DFT results

Calculations on a surface Rh atom (bonded to 9 Rh, and to N and 3 Si of the adsorbate; level with the adsorbate-free surface's top heavy atom) beside reacted trisilylamine (split into H3NSi3 (on Rh) and 6 × H (on Rh)) on Rh(111) (clean surface) (surface concentration Γ = 1.01 nm⁻²) with r2SCAN ΔSCF on r2SCAN+rVV10 geometries (remark: its lab check passed, but had no case like this; other products may be lower) yield an E_B(Rh 3d5/2) (E_F = 0, calibrated to one experimental line) of 307.38 eV, a Rh 3d5/2 binding energy shift relative to the substrate peak of 0.17 eV, an initial-state contribution to the Rh 3d5/2 core-level shift relative to the substrate peak of -0.04 eV and a final-state term of ΔE_B(Rh 3d5/2) relative to the substrate peak of 0.21 eV.